Compound & Space group & Method & Mean Bader effective charge Q_B of Cs [e] & Mean Bader effective charge Q_B of Tl [e] & Mean Bader effective charge Q_B of Hg [e] & Mean Bader effective charge Q_B of Cl [e] \\
\hline
monoclinic CsTlHgCl4 & No. 11 & r2SCAN+rVV10 & 0.89 & 0.74 & 0.83 & -0.61 \\